First-principles data

formula & space group & method & result \\
\hline
tetragonal Sr2NiAgN (strontium nickel silver nitride) & P4/mmm & r²SCAN & dNN(Ni–N) 1.80 Å; dNN(Sr–N) 2.71 Å; dNN(Sr–Ag) 3.25 Å \\
hexagonal intermetallic Zr5InBi3 & P63/mcm & r²SCAN & width of the hyperbolic frequency range 0.00 eV; mean imaginary part of the interband dielectric function from 800 to 2500 nm 42 \\
tetragonal intermetallic MgPt3 & I4/mmm & r²SCAN & absorptive part of the interband relative permittivity at 0.5 eV 65; absorptive part of the interband relative permittivity at 0.75 eV 81; absorptive part of the interband relative permittivity at 1 eV 54; absorptive part of the interband relative permittivity at 1.25 eV 46; absorptive part of the interband relative permittivity at 1.5 eV 36; absorptive part of the interband relative permittivity at 2 eV 28 \\
tetragonal intermetallic Sc2Mg2Ag & I4/mmm & r²SCAN & wavelength at the reflectance minimum 460 nm; R at the reflectance dip 41 % \\
monoclinic CsKAuSb (cesium potassium gold antimonide) & P21/m & r2SCAN+rVV10 & ΔE(VB1–VB2) 0.80 eV \\
SrMnPtO6 & P312 & r²SCAN & heat of formation -1.6 eV per atom \\
hexagonal scandium bismuthide & P63/mmc & r2SCAN+rVV10 & Bi quadrupolar coupling magnitude 3.91 MHz; frequency of the uppermost Bi NQR line 0.651 MHz \\
orthorhombic TlCdScF6 (thallium cadmium scandium fluoride) & Imma & r²SCAN & electron density-of-states effective mass 2.3 m_e; Nc at 300 K 8.9e+19 cm⁻³; gap to the next-higher conduction band 0.57 eV; hole effective mass mh* 9.4 m_e; hole DOS effective mass 9.3 m_e; 300 K effective density of valence-band states NV 7.2e+20 cm⁻³ \\
Hg2ZnS3 & Cmc21 & GW (G0W0@r2SCAN) & theoretical VBM–CBM gap 1.3 eV \\
tetragonal RbKH2Br4 & I422 & r2SCAN+rVV10 & number of electrons in occupied 4p states per Rb atom 6.0; band center ε_4p − E_VBM of occupied Rb states -8.85 eV; number of electrons in occupied 3p states per K atom 6.0; band center ε_3p − E_VBM of occupied K states -11.95 eV; number of electrons in occupied 1s states per H atom 0.6; band center ε_1s − E_VBM of occupied H states -4.51 eV \\
orthorhombic BaCaMnS3 (barium calcium manganese sulfide) & Pnma & r²SCAN & hole effective mass along [001] 3.2 m_e; effective hole mass parallel to a 4.4 m_e; m*h,b 15 m_e \\
hexagonal intermetallic Nb2MnCo3 & P63/mmc & r²SCAN & V/N 13 A^3/atom \\
RbAmSe2 & R-3m & r2SCAN+rVV10 & dNN(Am–Se) 2.94 Å; dNN(Rb–Se) 3.44 Å \\
triclinic CuC5NH5Cl3 & P-1 & HSE & theoretical VBM–CBM gap 2.7 eV \\
monoclinic intermetallic Y3Mg7Pt4 & C2/m & r²SCAN & width of the hyperbolic frequency range 0.00 eV; mean imaginary part of the interband dielectric function from 800 to 2500 nm 43 \\
tetragonal intermetallic Mn3Ni12Ga & P4/mmm & r²SCAN & average Bader volume per Mn atom 10.0 Å^3; average Bader volume per Ni atom 11.4 Å^3; average Bader volume per Ga atom 10.9 Å^3 \\